DFT results

Task: estimate the DFT (r2SCAN) result for the (100) surface of Cd2OSe (space group Pnma) (15.0 Å film).
Answer: average nearest-neighbor distance 2.273 angstrom, film thickness (nucleus to nucleus) 12.34 angstrom and shortest interatomic contact 2.083 angstrom

Q: What does MS1 give for Si substituting for P in NaAlPO4F (space group C2/c) (1 in 4)?
A: The total magnetization of the cell is 1 μB and the maximum local spin moment is 0.354 μB.

Q: What does DFT-LDA give for hexagonal GaSc₄C₂Sb (space group #187)?
A: The DOS within ~0.2 eV of E_F is 0.378 states/eV per atom.

Q: What does PET-OMat-S (machine-learned potential) give for rhombohedral In₄HgAs₄Se (space group #160)?
A: The formation energy from the elements is -0.23 eV atom⁻¹.

Q: What does DFT (PBEsol) give for the (100) surface of Cs2TcBr4I2 (space group I4/mmm) (7.8 Å film)?
A: The E_vac − E_F is 5.33 eV.

Q: What does BLYP give for SrCa2LaIr (space group P4/mmm)?
A: The DOS within ~0.4 eV of E_F is 0.702 states/eV per atom.

Task: estimate the DFT (PBEsol) result for an atomically thin sheet of Zr₂Hf₃S₂Se₈.
Answer: ionization potential (IP) 5.58 eV

Q: What does hybrid DFT (HSE06) give for a tetragonal NbZr₂CN₂(001) slab (space group #139) (13.7 Å film) (remark: doubtful: it includes the strain energy of another functional's geometry)?
A: The surface energy γ is 1.09 J m⁻².

Q: What does DFT (PBEsol) give for a tetragonal Au₂Zr(110) slab (space group #139) (7.5 Å film)?
A: The DOS within ~0.2 eV of E_F is 0.577 states/eV per atom.

Q: What does DFT (PBEsol) give for monoclinic Cu₂CoVZr₂ (space group #12)?
A: The v_L (polycrystal) is 5.566 km/s, the polycrystalline transverse sound velocity is 2.840 km/s and the θ_D^el is 388.1 K.

Task: estimate the r2SCAN+SOC result for Bi-site In (In(Bi)) in monoclinic Bi₂La₄AsN₂ (space group #12) (1 in 6).
Answer: DOS within ~0.4 eV of E_F 0.233 states/eV per atom

Q: What does DFT (PBEsol) give for a tetragonal CoLaSb₂(100) slab (space group #129) (10.9 Å film)?
A: The DOS within ~0.2 eV of E_F is 0.560 states/eV per atom, the near-E_F spin polarization is 6.12 % and the maximum local spin moment is 0.803 μB.

Task: estimate the hybrid DFT (HSE06) result for a (001) film of ScSe2 (about 10 Å thick, with Te for the outermost Se).
Answer: calculated direct gap E_g,dir 1.340 eV

Task: estimate the DFT (PBEsol) result for hexagonal BiCuBa (space group #187).
Answer: wavenumber of the lowest-lying optical phonon at the Brillouin zone centre (negative if imaginary) 73.27 cm-1

Q: What does r2SCAN+SOC give for Hg-site Sb (Sb(Hg)) (next to 4 Te) in orthorhombic Hg₂CdSTe₂ (space group #44) (1 in 10) (remark: doubtful: it includes the strain energy of another functional's geometry)?
A: The substitution energy is 1.86 eV.

Q: What does hybrid DFT (HSE06) give for Fe-site Ir (Ir(Fe)) in L12 Fe₃Ge (1 in 24)?
A: The DOS within ~0.4 eV of E_F is 0.336 states/eV per atom, the near-E_F spin polarization is -25.91 % and the maximum local spin moment is 3.094 μB.